Simulation summary

- K2GeAs2 (Ibam), interstitial As, in the growth that favours it most: r2SCAN+rVV10 with HSE06 band edges energy of formation for net charge +3 with the electron chemical potential at the VBM 1.73 eV, energy of formation for net charge +2 with the electron chemical potential at the VBM 1.25 eV, energy of formation for net charge +1 with the electron chemical potential at the VBM 0.90 eV, energy of formation for net charge 0 with the electron chemical potential at the VBM 1.05 eV, energy of formation for net charge -1 with the electron chemical potential at the VBM 1.91 eV
- yttrium chromate(V) (I4_1/a): r2SCAN+U E_hull 10 meV atom⁻¹, ρ 4.83 g/cm3
- chalcopyrite beryllium silicon nitride, Li atom occupying a Be lattice site (Li_Be): r2SCAN with HSE06 band edges (remark: further charges may be stable) ZPL position for electron capture by a center of charge 0 3.52 eV, Franck-Condon shift dFC for capture of an electron by a center of charge 0 0.79 eV, mean energy of the phonons coupled to electron capture by a center of charge 0 96 meV, lower bound to the Huang-Rhys S factor for electron capture at a centre in charge state 0 8.2, configuration-coordinate crossing-point barrier for electron capture by the 0 charge state 2.36 eV, Eem (radiative e⁻ capture, initial charge 0) 2.73 eV
- Ni7Ir (Fm-3m), neutral Ir vacancy, Ir-rich: DFT (r2SCAN) defect formation energy (no ionic relaxation) 1.68 eV, ΔM_tot -0.3 μ_B
- C15b CaMgNi4(100) surface, top layer a half-occupied layer of Ca, then 2 Ni: DFT (r2SCAN) work function φ 2.9 eV
- Hf2ZrPt4Sb4 (I-42m), O on Sb's site, site 4c at 0 0.5 0: r2SCAN with HSE06 band edges (remark: further charges may be stable) unpaired-spin count for q = 0 1, unpaired-spin count for q = -1 0.00, unpaired-spin count for q = -2 1
- BaRh2Ge2(001) surface (I4/mmm), top layer a half-occupied layer of Ba, then Ge: DFT (r2SCAN) direction-averaged surface stress (tensile positive) 0.7 N/m
- Sr2AlNbO6 (Fm-3m), Al on Nb's site: r2SCAN with HSE06 band edges PL band width W(300 K) for electron capture by the -1 state 0.64 eV
- Sr2Rh4PtB4 (Fmmm), (111) surface, ending in Sr over B: DFT (r2SCAN) work function φ 2.6 eV
- HoAl3(BO3)4 (R32), O vacancy, site 18f at 0.03 0.22 0.19, in the growth that favours it most: r2SCAN with HSE06 band edges (remark: further charges may be stable) energy of formation for net charge +2 with the electron chemical potential at the VBM -5.57 eV, energy of formation for net charge +1 with the electron chemical potential at the VBM -0.67 eV, energy of formation for net charge 0 with the electron chemical potential at the VBM 2.57 eV
- Cu2MgSiS4 (I-42m), S monovacancy (V_S): hybrid DFT (HSE06) (+2/0) thermodynamic transition level above the valence band edge 0.47 eV, (+2/0) thermodynamic transition level below the conduction band edge 2.50 eV, (0/-1) thermodynamic transition level above the valence band edge 2.43 eV, (0/-1) thermodynamic transition level below the conduction band edge 0.55 eV, (-1/-2) thermodynamic transition level above the valence band edge 2.54 eV, (-1/-2) thermodynamic transition level below the conduction band edge 0.43 eV
- Cd2SnSiAs4 (I-4), As monovacancy (V_As), in the growth that favours it most: r2SCAN+rVV10 with HSE06 band edges defect formation enthalpy with the Fermi energy at midgap 1.76 eV
- zinc blende magnesium selenide, self-trapped electron polaron: r2SCAN+rVV10 (remark: no self-trapped carrier was found) trapping energy 0.00 eV
- kesterite-type Cu2ZnGeTe4, Mg atom occupying a Cu lattice site (Mg_Cu), site 2c at 0 0.5 0.25: r2SCAN+rVV10 with HSE06 band edges (+1/0) thermodynamic transition level above the valence band edge 0.53 eV, (+1/0) thermodynamic transition level below the conduction band edge 0.01 eV
- MgBeSn2As4 (I-4), Sb atom occupying a Sn lattice site (Sb_Sn), site 2b at 0 0 0.5: r2SCAN+rVV10 with HSE06 band edges (+1/0) thermodynamic transition level above the valence band edge 1.11 eV, (+1/0) thermodynamic transition level below the conduction band edge 0.16 eV
- LaRu2Al2B (P4/mmm), (001) surface, ending in half a plane of La over Al: DFT (r2SCAN) direction-averaged surface stress (tensile positive) 1.4 N/m